Simulation summary

Compound & Space group & Case & Theory & Remark & Result \\
\hline
amorphous HfAl2O5 & - & reaction Hf-O + HF → Hf-F + H-O of one molecule with one Hf-O bond, at one 2.07 Å bond picked for a low product, with the attacked Hf bonded to 7 O, and the leaving O to 2 Al and 1 Hf at angles of 103° and 104° to the bond & r²SCAN+rVV10 & a learned potential made the glass; other bonds change too; the molecule splits at another bond first; the attacked bond doesn't fully break & zero-point energy correction to the reaction energy (relative to the free gas and the empty glass) 0.11 eV \\
quartz (silica) & No. 154 & point defect Pd$_{Si}$, net spin 0 μB at charge -2 and 1 μB at charge -3 & r²SCAN & an unsure charge correction; one charge would lose its carrier to a band; a lower state was found; this method missed its lab check & (2-/3-) triple acceptor level above the valence band 6.75 eV; (2-/3-) triple acceptor level below the conduction band -0.14 eV \\
F–Kr pair (neutral atoms, isolated) & - & lowest electronic state found, relative to the separate atoms & scalar-relativistic MP2 & not checked against measurements & interatomic potential at 1 Å 48.88 eV; interatomic potential at 1.1 Å 30.00 eV; interatomic potential at 1.2 Å 18.91 eV; interatomic potential at 1.3 Å 12.19 eV; interatomic potential at 1.4 Å 7.930 eV; interatomic potential at 1.5 Å 5.115 eV \\
alpha-alumina & - & V$_{O}$-F$_{O}$, charge 0, spin 1/2, about C1 symmetry, nucleus: F with 3 Al at 1.77 to 2.07 Å, part of the defect, 2.53 Å from the atom with the most spin & PBEsol on HSE06 geometries & - & N↑ − N↓ in the atom's Voronoi cell 0.087 electrons \\
aqueous-phase OH⁻ attack cleaving the Ta–N linkage of the TaO(OH)$_2$-NHTaO(OH)$_2$ cluster representing an oxidized tantalum nitride surface & - & 3 further explicit waters, etchant at 1 mol/L, hydrolysis & PBE0-D3(BJ)/SMD//B3LYP-D4 & this method missed its lab check; includes the metal's uptake of water; the metal may hold too few waters; forms with a further bridge, which can be much lower, were left out & G(reactant complex) − G(separated reactants) at 25 °C -133.0 kJ/mol; Gibbs free energy of activation for Ta–N bond cleavage at 25 °C relative to the separated reactants -102.5 kJ/mol; ΔG of the product complex vs. separated reactants (25 °C) -147.7 kJ/mol \\
monoclinic hafnium oxide & No. 14 & point defect Hf$_{i}$, in its lowest form at each charge & r²SCAN & a doubtful state; not checked against measurements & defect relaxation volume in charge state +4 at E$_F$ = E$_{VBM}$ 19.8 Å³; relaxation volume ΔV$_{rel}$ of the +4 charge state, Fermi energy at the conduction band edge 23.2 Å³; sensitivity of the defect formation energy to biaxial tensile strain in the (001) plane, charge state +4, electron chemical potential at the VBM -224 meV/%; strain coefficient of the formation energy for uniaxial stress along [100], tension positive, charge state q = +4, E$_F$ = VBM -16 meV/% \\
gaseous WCl3(NH2) & - & name: amidotrichlorotungsten & binary-encounter-Bethe (BEB) theory on Hartree-Fock orbitals with an ωB97M-V threshold & not checked against measurements; Hartree-Fock's electronic state may differ from DFT's & total cross section for ionization by electron impact at 8 eV 0.0108 Å²; total cross section for ionization by electron impact at 10 eV 0.204 Å²; total cross section for ionization by electron impact at 12 eV 0.466 Å²; total cross section for ionization by electron impact at 15 eV 1.91 Å²; total cross section for ionization by electron impact at 20 eV 5.73 Å²; total cross section for ionization by electron impact at 30 eV 10.8 Å² \\
SiH$_2$N(C(CH$_3$)(NCH$_3$))(CH$_3$)* on Ru(10$\bar{1}$1) & - & - & RPBE//rev-vdW-DF2 & the same calculation in rev-vdW-DF2 missed its lab check; some starts fell apart, so it may be short-lived & formation energy with CH$_4$(g), NH$_3$(g), SiH$_4$(g) and H$_2$(g) as reference species 3.50 eV \\
the reactant complex of the gas-phase abstraction Ru(PhEt)(chd) + H → Ru(cyclo[CH2CHCHCHCHCH])(PhEt) + H2 & - & doublet; PhEt: ethylbenzene, chd: 1,3-cyclohexadiene & ωB97M-V//ωB97X-D3(BJ) & not checked against measurements & enthalpy change from the free reactants at 298 K -77.7 kJ/mol \\
zinc oxide (ZnO) & - & point defect Ag$_{i}$ & DD-RSH-CAM & a lower state may be missing; this method missed its lab check on levels & E$_{ZPL}$ (electron capture, initial charge +2) 3.30 eV; Franck-Condon shift d$_{FC}$ for capture of an electron by a center of charge +2 0.86 eV; mean phonon energy ħω for electron capture at q = +2 46 meV; lower bound on the HR factor for electron capture at charge +2 18.7; classical electron capture barrier ΔE$_b$ (initial charge +2) 1.71 eV; peak emission energy E$_{em}$ for electron capture at charge +2 (if radiative) 2.43 eV \\
La replacing Ti in the TiN(001)/m-HfO$_2$(010)/TiN(001) stack with 3.7 additional O per square nanometre & - & in the electrode's outer plane at interface 1, at a site bonded to 5 N + 1 O, 9.4×10¹³ per cm² & r²SCAN & one site in one model & shortest bond length of the La atom, to O 2.21 Å; Q$_{Bader}$(La) 1.90 e \\
aluminum nitride (AlN) & - & H$_{i}$-B$_{Al}$, charge -1, Cs symmetry, local vibrational mode: the 5th highest of 5, mostly of atoms other than the defect's H and B, in a phonon gap & r²SCAN & - & mode kinetic energy fraction on Al at 1.83 Å from the defect's H 0.03 \\
gaseous IrOI2 & - & name: diiodooxoiridium & ωB97M-V//ωB97X-D3(BJ) & - & spin multiplicity of the lowest electronic state 2 \\
bcc Mo Σ3 (111)[1$\bar{1}$0] symmetric tilt grain boundary containing N solute & - & one solute atom per 0.69 nm² & GGA-PBEsol & only its sign in r2SCAN was checked against measurements & change in ideal work of separation per segregant atom, Rice-Wang thermodynamic model, segregant at its most favourable site on either fracture surface (negative if embrittling) 0.25 eV \\
gas-phase reaction ZrCp2(OiPr)2 → ZrCp2(OH)(OiPr) + propene & - & - & ωB97M-V//PBE0-D3(BJ) & not checked against measurements & enthalpy change of the reaction at 298 K 73.7 kJ/mol; Gibbs free energy change of the reaction at 298 K and 1 bar 16 kJ/mol; Gibbs free energy change of the reaction at 500 K and 1 bar -25 kJ/mol; Gibbs free energy change of the reaction at 700 K and 1 bar -68 kJ/mol \\
a polycrystalline θ-CuAl2 interconnect line with a 2 nm nonconducting liner & - & trench twice as deep as wide, 295 K, diffuse walls, grains as long as the conductor is wide & r²SCAN + a Boltzmann-Landauer line model & not checked against measurements; some of the line model's inputs missed their lab checks; the grain boundaries' resistance may not be converged & R/L (w$_{trench}$ = 10 nm) 2690 Ω/μm; R/L (w$_{trench}$ = 15 nm) 602 Ω/μm; R/L (w$_{trench}$ = 20 nm) 238 Ω/μm; R/L (w$_{trench}$ = 50 nm) 18.9 Ω/μm \\